Simulation summary

Crystal  Space group  Case  Theory  Remark  Lowest zone-center optical phonon frequency (negative if imaginary) [1/cm]
ScInN2  R-3m, rhombohedral  +2% biaxial strain in the (10-10) plane, other dimensions held  MACE-MPA-0 (machine-learned potential)  -  74.32
Mn3Cu3SbP2  P-6, hexagonal  -  MACE-MPA-0 (machine-learned potential)  not the ground state  75.44